DFT results

Q: What does r²SCAN give for trigonal Ta$_{3}$Ti$_{2}$Ru$_{7}$ (P-3m1, no. 164)?
A: The density of states within about 0.4 eV of the Fermi level is 1.066 states/eV per atom.

Q: What does r²SCAN give for Ca substituting for Ba (site 2 of 2) in 9R-BaRuO3 (R-3m) (1 in 6)?
A: The density of states within about 0.4 eV of the Fermi level is 0.580 states/eV per atom.

Task: estimate the r²SCAN result for a Cd atom occupying an In lattice site (6-fold site) in monoclinic LaPdIn$_{4}$ (P2$_{1}$/m, no. 11) (1 in 16).
Answer: density of states within about 0.4 eV of the Fermi level 0.340 states/eV per atom

Task: estimate the SOGGA result for neutral Sc on the Zr site (site 2 of 4) in orthorhombic ScHfZr$_{6}$ (Amm2, no. 38) (32-atom cell).
Answer: density of states within about 0.4 eV of the Fermi level 1.022 states/eV per atom

Task: estimate the rev-vdW-DF2 result for HfTi2NbN4 (P4mm).
Answer: density of states within about 0.4 eV of the Fermi level 0.403 states/eV per atom

Task: estimate the HSE12s result for a Pt atom occupying a Ge lattice site in tetragonal MoGe$_{2}$ (1 in 18).
Answer: density of states within about 0.4 eV of the Fermi level 0.293 states/eV per atom

Task: estimate the AM05 result for neutral Fe on the Ge site in tetragonal ThFe$_{2}$Ge$_{2}$ (I4/mmm, no. 139) (25-atom cell).
Answer: density of states within about 0.4 eV of the Fermi level 0.900 states/eV per atom, spin polarisation near the Fermi level -1.59 %, net spin moment of the cell 3.491 μB and largest spin moment on one atom 1.728 μB

Task: estimate the optB88-vdW result for V substituting for W (6-fold site) in W2Mo4C5Si (P3m1) (25% V).
Answer: density of states within about 0.4 eV of the Fermi level 0.401 states/eV per atom

Q: What does r²SCAN give for Ga at a substitutional site in fcc Ni (1 in 27)?
A: The density of states within about 0.4 eV of the Fermi level is 1.159 states/eV per atom, the spin polarisation near the Fermi level is -70.13 %, the net spin moment of the cell is 16.88 μB and the largest spin moment on one atom is 0.754 μB.

Task: estimate the r²SCAN result for trigonal Au$_{2}$Cu$_{4}$Sn$_{3}$Bi$_{3}$ (P3m1, no. 156).
Answer: density of states within about 0.4 eV of the Fermi level 0.406 states/eV per atom

Task: estimate the HSE06 result for tetragonal VCuAl (I4mm, no. 107).
Answer: density of states within about 0.4 eV of the Fermi level 0.386 states/eV per atom

Q: What does rev-vdW-DF2 give for a neutral Y vacancy (20-fold site) in YRh2Pt (C2/m) (36-atom cell)?
A: The density of states within about 0.4 eV of the Fermi level is 0.809 states/eV per atom.

Q: What does HSEsol give for a neutral Se vacancy defect (site 1 of 2) in tetragonal Sc$_{4}$GeSe$_{3}$ (I4/mmm, no. 139) (32-atom cell)?
A: The density of states within about 0.4 eV of the Fermi level is 0.334 states/eV per atom.

Task: estimate the LDA result for a Sn atom occupying an Al lattice site in hexagonal AlB$_{2}$ (P6/mmm, no. 191) (1 in 8).
Answer: density of states within about 0.4 eV of the Fermi level 0.148 states/eV per atom

Task: estimate the HSE06 result for A15 Nb$_{3}$Sn (Pm-3n, no. 223).
Answer: density of states within about 0.4 eV of the Fermi level 0.955 states/eV per atom

Q: What does r²SCAN give for monoclinic Zr$_{3}$Pt$_{4}$Si$_{4}$ (C2/m, no. 12)?
A: The density of states within about 0.4 eV of the Fermi level is 0.302 states/eV per atom.

Q: What does WC give for monoclinic GeSi$_{8}$C (Cm, no. 8)?
A: The density of states within about 0.4 eV of the Fermi level is 0.085 states/eV per atom.

Q: What does rVV10 give for ordered RuCl2.5I0.5 (Amm2)?
A: The density of states within about 0.4 eV of the Fermi level is 0.737 states/eV per atom.

Task: estimate the HSE06 result for a Ba atom occupying a Sr lattice site in tetragonal SrCoGa$_{5}$ (P4/mmm, no. 123) (1 in 4).
Answer: density of states within about 0.4 eV of the Fermi level 0.329 states/eV per atom

Q: What does HSE06+D3(BJ) give for a Sb atom occupying a S lattice site (site 4 of 7) in monoclinic NbW$_{3}$S$_{7}$Se (Cm, no. 8) (1 in 14)?
A: The density of states within about 0.4 eV of the Fermi level is 0.194 states/eV per atom.

Q: What does WC give for Nb3B2 (P4/mbm)?
A: The density of states within about 0.4 eV of the Fermi level is 0.309 states/eV per atom.

Q: What does BEEF-vdW give for the neutral Se self-interstitial in cubic Sc$_{4}$As$_{3}$Se (Pm-3m, no. 221) (32-atom cell)?
A: The density of states within about 0.4 eV of the Fermi level is 0.239 states/eV per atom.

Q: What does revTPSS give for a neutral Rh vacancy defect in rhombohedral Mg$_{4}$RhPd$_{2}$Ag (R-3m, no. 166) (32-atom cell)?
A: The density of states within about 0.4 eV of the Fermi level is 0.400 states/eV per atom.

Q: What does r²SCAN give for a Sn atom occupying a Mg lattice site in trigonal MgYAl$_{4}$ (P-3m1, no. 164) (1 in 6)?
A: The density of states within about 0.4 eV of the Fermi level is 0.424 states/eV per atom.

Q: What does HSE12 give for Zr substituting for Ti (site 2 of 2) in Ti3GaO (Cmcm) (1 in 18)?
A: The density of states within about 0.4 eV of the Fermi level is 0.416 states/eV per atom.

Q: What does HSE06 give for Au substituting for Cu in CaMgCu (P4/nmm) (12.5% Au)?
A: The density of states within about 0.4 eV of the Fermi level is 0.473 states/eV per atom.

Q: What does HSE06 give for orthorhombic NbFeGe (Pnma, no. 62)?
A: The density of states within about 0.4 eV of the Fermi level is 0.430 states/eV per atom.

Q: What does r²SCAN give for Sc2RuCo (Fm-3m)?
A: The density of states within about 0.4 eV of the Fermi level is 0.605 states/eV per atom.

Q: What does PBEsol give for a Sb atom occupying a Si lattice site in hexagonal Ti$_{3}$C$_{2}$Si (P6$_{3}$/mmc, no. 194) (1 in 8)?
A: The density of states within about 0.4 eV of the Fermi level is 0.306 states/eV per atom.

Q: What does OFR2 give for a neutral As interstitial in Mo4As3P (Pm) (32-atom cell)?
A: The density of states within about 0.4 eV of the Fermi level is 0.620 states/eV per atom.

Q: What does r²SCAN give for neutral Ge on the Mg site in tetragonal MgLa$_{2}$Ge$_{2}$ (P4/mbm, no. 127) (30-atom cell)?
A: The density of states within about 0.4 eV of the Fermi level is 0.351 states/eV per atom.

Q: What does MS-PBEl give for a N atom occupying an O lattice site (site 2 of 4) in tetragonal Ba$_{3}$ZrTa$_{2}$O$_{9}$ (P4/mmm, no. 123) (1 in 18)?
A: The density of states within about 0.4 eV of the Fermi level is 0.185 states/eV per atom.